DFT results

compound, case, functional, remark, result
Mo(NH2)F4*-to-Mo(HF)(NH)F3* conversion on Mo/N-terminated beta-Mo2N(001), -, harmonic transition-state theory on RPBE//rev-vdW-DF2, -, lg(k_fwd/s⁻¹) at 200 °C -1.3; lg(k_fwd/s⁻¹) at 300 °C 1.2; lg(k_fwd/s⁻¹) at 400 °C 3.0; log10(k_rev/s⁻¹) at 300 °C 9.0
reaction Ru(chd)(CO)3* + O* → Ru(chd)(CO)2* + CO2* on Ru(0001), "chd: 1,3-cyclohexadiene", harmonic transition-state theory on r2SCAN+rVV10//rev-vdW-DF2, "the same calculation in rev-vdW-DF2 missed its lab check on barriers; only an estimate, as no saddle converged", "log₁₀(k1/s⁻¹), forward step, per site with θ = 1 for each adsorbed reactant, T = 200 °C -3.7; log₁₀(k1/s⁻¹), forward step, per site with θ = 1 for each adsorbed reactant, T = 300 °C -0.5; log₁₀(k1/s⁻¹), forward step, per site with θ = 1 for each adsorbed reactant, T = 400 °C 1.8; 300 °C reverse rate constant per site at unit coverages, log10(k/s⁻¹) 7.2"
EtCp(ads) + O(ads) → cyclo[C(CHCH3)CHCHCHCH](ads) + OH(ads) on Mo(110), -, harmonic transition-state theory on rev-vdW-DF2, this method missed its lab check on barriers, "log₁₀(k1/s⁻¹), forward step, per site with θ = 1 for each adsorbed reactant, T = 200 °C 2.3; log₁₀(k1/s⁻¹), forward step, per site with θ = 1 for each adsorbed reactant, T = 300 °C 4.1; log₁₀(k1/s⁻¹), forward step, per site with θ = 1 for each adsorbed reactant, T = 400 °C 5.4; 300 °C reverse rate constant per site at unit coverages, log10(k/s⁻¹) 8.1"
the reaction Ta(CH3)4Cl* + H* → Ta(CH3)3Cl* + CH4* on Al-terminated Al3Ta(110), -, harmonic transition-state theory on RPBE//rev-vdW-DF2, "a lower path, on which other bonds change too, may exist; a lower minimum lies just before the saddle", "log₁₀(k1/s⁻¹), forward step, per site with θ = 1 for each adsorbed reactant, T = 200 °C 9.2; log₁₀(k1/s⁻¹), forward step, per site with θ = 1 for each adsorbed reactant, T = 300 °C 10.0; log₁₀(k1/s⁻¹), forward step, per site with θ = 1 for each adsorbed reactant, T = 400 °C 10.5"
reaction Ti(CH3CH(CH3)O)* → Ti(CH3C(CH3)O)* + H* on Si-terminated C49-TiSi2(021) (axes a < c < b), -, harmonic transition-state theory on RPBE//rev-vdW-DF2, "the barrier may be too low, as DFT didn't follow the whole path", "lg(k_fwd/s⁻¹) at 200 °C 1.3; lg(k_fwd/s⁻¹) at 300 °C 3.3; lg(k_fwd/s⁻¹) at 400 °C 4.7; 300 °C reverse rate constant per site at unit coverages, log10(k/s⁻¹) 8.3"
HN(CH3)2* → CH3NHCH2* + H* on W(110), -, harmonic transition-state theory on RPBE//rev-vdW-DF2, -, "lg(k_fwd/s⁻¹) at 200 °C 5.9; lg(k_fwd/s⁻¹) at 300 °C 7.0; lg(k_fwd/s⁻¹) at 400 °C 7.8; 300 °C reverse rate constant per site at unit coverages, log10(k/s⁻¹) 1.7; log10 of the probability of reaction per surface impingement from the gas at 300 °C -5.7"
SiCl(CH3)2* → Si(CH3)2* + Cl* on Ir(111), -, harmonic transition-state theory on optB88-vdW//rev-vdW-DF2, the same calculation in rev-vdW-DF2 missed its lab check on barriers, "lg(k_fwd/s⁻¹) at 200 °C 7.7; lg(k_fwd/s⁻¹) at 300 °C 8.6; lg(k_fwd/s⁻¹) at 400 °C 9.2; 300 °C reverse rate constant per site at unit coverages, log10(k/s⁻¹) 7.8"
the reaction P2* → 2 P* on Si-terminated Mo3Si(110), -, harmonic transition-state theory on RPBE//rev-vdW-DF2, a bond is so stretched that an adsorbate may be little more than its pieces, lg(k_fwd/s⁻¹) at 200 °C 9.8; lg(k_fwd/s⁻¹) at 300 °C 10.3; lg(k_fwd/s⁻¹) at 400 °C 10.7
the reaction Al(N(CH3)2)(iPr-amd)* → Al(iPr-amd)* + N(CH3)2* on Al-terminated θ-CuAl2(001), "iPr-amd: N,N'-diisopropylacetamidinate", harmonic transition-state theory on optB88-vdW//rev-vdW-DF2, the same calculation in rev-vdW-DF2 missed its lab check on barriers, "lg(k_fwd/s⁻¹) at 200 °C 3.5; lg(k_fwd/s⁻¹) at 300 °C 5.4; lg(k_fwd/s⁻¹) at 400 °C 6.7; 300 °C reverse rate constant per site at unit coverages, log10(k/s⁻¹) 10.8"
splitting of chemisorbed Al(CH2CHCH2) into a aluminum adatom and adsorbed CH2CHCH2 on NiAl(110) with a mixed aluminum/nickel termination, -, harmonic transition-state theory on rev-vdW-DF2, this method missed its lab check on barriers; the saddle has no imaginary mode on a rigid slab, "lg(k_fwd/s⁻¹) at 200 °C 0.0; lg(k_fwd/s⁻¹) at 300 °C 2.0; lg(k_fwd/s⁻¹) at 400 °C 3.5; 300 °C reverse rate constant per site at unit coverages, log10(k/s⁻¹) 9.4"
reaction Co(CH2CHCH2)* → Co* + CH2CHCH2* on Co/Si-terminated CoSi(100) precovered with 8.5 SiCl per nm², 1.17 nm² of surface per periodic cell, harmonic transition-state theory on RPBE//rev-vdW-DF2, "the search may have missed a lower arrangement of the layer; a lower path may have been missed; no saddle, and the path may rise further", lg(k_fwd/s⁻¹) at 200 °C 9.3; lg(k_fwd/s⁻¹) at 300 °C 10.1; lg(k_fwd/s⁻¹) at 400 °C 10.6
the reaction CH2NH2* → CH2* + NH2* on Si-terminated MnP-type RhSi(011) (axes b < a < c), -, harmonic transition-state theory on r2SCAN+rVV10//rev-vdW-DF2, the same calculation in rev-vdW-DF2 missed its lab check on barriers, "lg(k_fwd/s⁻¹) at 200 °C 4.4; lg(k_fwd/s⁻¹) at 300 °C 6.0; lg(k_fwd/s⁻¹) at 400 °C 7.1; 300 °C reverse rate constant per site at unit coverages, log10(k/s⁻¹) -0.1"
"*SiBrI3 → *SiI3 + *Br on t-MoSi2(112) (tetragonal phase, Si-terminated)", -, harmonic transition-state theory on RPBE//rev-vdW-DF2, "the reactant is unbound in this method, so this means little", lg(k_fwd/s⁻¹) at 200 °C 11.7; lg(k_fwd/s⁻¹) at 300 °C 11.9; lg(k_fwd/s⁻¹) at 400 °C 12.1
surface reaction CH2C(CH2)NH* → CH2C(CH2)N* + H* on the Ni-terminated δ-Ni2Si(100) surface (axes b < a < c), -, harmonic transition-state theory on r2SCAN+rVV10//rev-vdW-DF2, the same calculation in rev-vdW-DF2 missed its lab check on barriers, "lg(k_fwd/s⁻¹) at 200 °C 2.2; lg(k_fwd/s⁻¹) at 300 °C 4.1; lg(k_fwd/s⁻¹) at 400 °C 5.4; 300 °C reverse rate constant per site at unit coverages, log10(k/s⁻¹) 4.6"
CHCHCCHC* + O* → CCHCCHC* + OH* step on the (111) surface of Rh, -, harmonic transition-state theory on optB88-vdW//rev-vdW-DF2, the same calculation in rev-vdW-DF2 missed its lab check on barriers, "log₁₀(k1/s⁻¹), forward step, per site with θ = 1 for each adsorbed reactant, T = 200 °C -3.9; log₁₀(k1/s⁻¹), forward step, per site with θ = 1 for each adsorbed reactant, T = 300 °C -0.9; log₁₀(k1/s⁻¹), forward step, per site with θ = 1 for each adsorbed reactant, T = 400 °C 1.2; 300 °C reverse rate constant per site at unit coverages, log10(k/s⁻¹) 3.9"
dissociation of adsorbed cyclo[C(O)CCHCHCHCHCHCH] into cyclo[C(O)CCCHCHCHCHCH]* and H* on Cu(111), -, harmonic transition-state theory on optB88-vdW//rev-vdW-DF2, the same calculation in rev-vdW-DF2 missed its lab check on barriers, "lg(k_fwd/s⁻¹) at 200 °C -0.2; lg(k_fwd/s⁻¹) at 300 °C 2.3; lg(k_fwd/s⁻¹) at 400 °C 4.1; 300 °C reverse rate constant per site at unit coverages, log10(k/s⁻¹) 7.2"